First-principles data

PBEsol on HSE06 geometries predicts that a Ge dangling bond (backed by two Si and one Ge) with added F (charge 0; 0.6 Å into the Si0.25Ge0.75 from the interface; nearest its centre are F at 0.9 Å, Ge at 0.9 Å and Si at 2.7 Å) in a stack of SiO2/relaxed Si0.25Ge0.75(001) (remark: atoms' shifts narrowly missed their lab check; one small model of the interface; the alloy is an ordered stand-in) has a defect-induced initial-state Ge 2p CLS of a single atom at 0.9 Å from the centre of the defect of 0.35 eV, an average initial-state Si 2p BE shift due to the defect for 2 atoms 2.7 Å from its center of -0.02 eV, an average initial-state O 1s BE shift due to the defect for 2 atoms 2.9 Å from its center of -0.03 eV, a defect-induced initial-state Ge 2p CLS of a single atom at 3.0 Å from the centre of the defect of 0.05 eV, a change in O 1s binding energy on introducing the defect (initial-state model, single atom, lower in value of 2 kinds of site 3.3 Å from the defect centre) of -0.31 eV and a defect-induced ΔEB(O 1s) (initial state, one atom 3.3 Å from the defect center, higher of 2 distinct values there) of -0.06 eV. PBEsol on HSE06 geometries gives a Ge dangling bond (backed by three Ge) with added F (charge 0; 0.4 Å into the amorphous Al2O3 from the interface; nearest its centre are F at 0.9 Å, Ge at 0.9 Å and O at 2.1 Å) in a stack of Al2O3 layer on the (001) surface of germanium (remark: atoms' shifts narrowly missed their lab check; one small model of the interface; the defect has rebonded away from its first site) a defect-induced initial-state Ge 2p CLS of a single atom at 0.9 Å from the centre of the defect of 0.40 eV, a defect-induced initial-state O 1s CLS of a single atom at 2.1 Å from the centre of the defect of 0.81 eV, a defect-induced initial-state Ge 2p CLS of a single atom at 2.6 Å from the centre of the defect of -0.53 eV, a defect-induced initial-state Ge 2p CLS of a single atom at 2.9 Å from the centre of the defect of -0.03 eV, a defect-induced initial-state O 1s CLS of a single atom at 3.1 Å from the centre of the defect of -0.16 eV and a defect-induced initial-state Al 2p CLS of a single atom at 3.2 Å from the centre of the defect of 0.24 eV.